First-principles data

r2SCAN gives CsAu3Ga2 (space group Pnma) an unscreened Drude plasma energy of 2.98 eV, a minimum unscreened plasma energy over polarizations of 1.98 eV, a −ε$_1$/ε$_2$ at 633 nm of 0.12, a total solar absorptance of an opaque surface of 42 %, a daylight transmission at 10 nm thickness of 28 % and a hyperbolic bandwidth of 0.00 eV. r²SCAN+U gives Fe$_2$O$_{14}$P$_4$Sr (space group P$\bar{1}$) a m$_e$* of 41.00 mₑ. r²SCAN+rVV10 shifted to the HSE06 gap gives UBrCl2 (space group Cmcm) a theoretical offset of the absorption onset above the band gap of 0.07 eV, a lowest photon energy with direct absorption coefficient α$_{dir}$ ≥ 10 μm⁻¹ of 2.76 eV, a direct absorption coefficient at 589 nm of 0.00 per μm and an ideal solar cell efficiency η (thickness L = 0.5 μm, direct absorption) of 12.6 %. r²SCAN+rVV10 gives CsKPtSe2 (space group Imm2) an energy offset between the first and second valence bands of 0.80 eV. r2SCAN predicts that Ag$_3$F$_8$Si (space group C222) (remark: elastically unstable) has an elastic modulus c$_{11}$ of 23.3 GPa, an elastic modulus c$_{12}$ of 20.0 GPa, an elastic modulus c$_{13}$ of 27.8 GPa, an elastic modulus c$_{22}$ of 36.4 GPa, an elastic modulus c$_{23}$ of 39.0 GPa and an elastic modulus c$_{33}$ of 103 GPa. r2SCAN gives La7Co2Ga2 (space group Cmmm) a C$_{abs}$/V of a small sphere in water (400–700 nm) of 15 μm²/μm³ and a C$_{abs}$/V of a small sphere in water (700–1350 nm) of 5.3 μm²/μm³. r2SCAN gives Ni$_2$SnY (space group Pmma) an absorptive part of the interband relative permittivity at 0.5 eV of 78, an absorptive part of the interband relative permittivity at 0.75 eV of 62, an absorptive part of the interband relative permittivity at 1 eV of 46, an absorptive part of the interband relative permittivity at 1.25 eV of 29, an absorptive part of the interband relative permittivity at 1.5 eV of 21 and an absorptive part of the interband relative permittivity at 2 eV of 17. r2SCAN gives CuGaTi (space group P$\bar{6}$m2) an E$_{form}$ of -0.37 eV atom⁻¹.